Computed values

- (101) surface of α-cristobalite SiO$_{2}$ with 4.9 NH$_{2}$ groups per nm², band of the Si-N stretch of NH2 bonded to Hf and Si (2 modes per cell) at the reacting site after the step N-H* + HfCl4 → N-HfCl3* + HCl, 1.6 nm² cell: DFT-PBEsol (remark: one of several forms of this termination; the product may have lower forms) d$_{avg}$ of the bonds involved in the stretching mode 1.748 Å